[HSE] tetragonal intermetallic Rh2ZnCoBi8 (I4/mmm): formation energy from the elements = -0.03 eV per atom
[MS2] trigonal TiCo2PtSi5 (titanium cobalt platinum silicide) (P3m1) (remark: doubtful: it includes the strain energy of another functional's geometry): formation energy from the elements = -0.40 eV per atom
[OFR2] trigonal InAl5AsSb5 (P3m1): formation energy from the elements = -0.24 eV per atom
[GGA-PBEsol] trigonal HfTaNbN3 (hafnium tantalum niobium nitride) (P3m1): formation energy from the elements = -1.43 eV per atom
[r2SCAN+D3(BJ)] monoclinic C24F16N2 (P21/c): formation energy from the elements = -0.71 eV per atom
[PET-MAD-S 1.6 (machine-learned potential)] monoclinic Pb2HgSnSe2S2 (Pm): formation energy from the elements = -0.48 eV per atom
[RPA@PBEsol] RuPt (Pmma) (remark: doubtful: it includes the strain energy of another functional's geometry): formation energy from the elements = 0.06 eV per atom
[r²SCAN] Sn4GaS8 (F-43m): formation energy from the elements = -0.45 eV per atom
[rev-vdW-DF2] tetragonal intermetallic Ta2Co5NiAl4 (I4/mmm) (remark: doubtful: it includes the strain energy of another functional's geometry): formation energy from the elements = -0.49 eV per atom
[r²SCAN] trigonal intermetallic Ni4Cu5Ru3 (P3m1): formation energy from the elements = 0.24 eV per atom
[r²SCAN] orthorhombic CrAs2 (chromium arsenide) (Cmc21): formation energy from the elements = 0.00 eV per atom
[vdW-DF-cx] orthorhombic intermetallic Co2PtNi2Al5 (Amm2) (remark: doubtful: it includes the strain energy of another functional's geometry): formation energy from the elements = -0.67 eV per atom
[GGA-PBEsol] monoclinic CrCo2Te4 (chromium cobalt telluride) (C2/m): formation energy from the elements = -0.16 eV per atom
[HSE] monoclinic Cr2Ta2C3 (chromium tantalum carbide) (C2/m): formation energy from the elements = -0.18 eV per atom
[mBEEF] trigonal intermetallic Fr3RbK2Bi2 (P3m1) (remark: doubtful: it includes the strain energy of another functional's geometry): formation energy from the elements = -0.38 eV per atom
[r²SCAN] Y4HfN5 (I4/m): formation energy from the elements = -2.04 eV per atom
[optB86b-vdW] C16H22Br6F2P2Sn (P-1) (remark: doubtful: it includes the strain energy of another functional's geometry): formation energy from the elements = -0.30 eV per atom
[r²SCAN] monoclinic Zn2Si2As3P (C2): formation energy from the elements = -0.31 eV per atom
[WC] tetragonal intermetallic Zr2CoNiPb2 (P-4m2): formation energy from the elements = -0.26 eV per atom
[GGA-PBEsol] orthorhombic NaVF3 (sodium vanadium fluoride) (Imma): formation energy from the elements = -2.51 eV per atom
[LDA] tetragonal intermetallic NbIr2Al5 (I4/mmm) (remark: doubtful: it includes the strain energy of another functional's geometry): formation energy from the elements = -0.65 eV per atom
[MACE-MPA-0 (machine-learned potential)] orthorhombic BaMgLa2O5 (barium magnesium lanthanum oxide) (Immm): formation energy from the elements = -3.20 eV per atom
[PET-OMAD-S (machine-learned potential)] trigonal BaPb2Te3 (barium lead telluride) (P-3m1): formation energy from the elements = -0.81 eV per atom
[rev-vdW-DF2] rhombohedral intermetallic SrCd2Au2Al2 (R-3m): formation energy from the elements = -0.41 eV per atom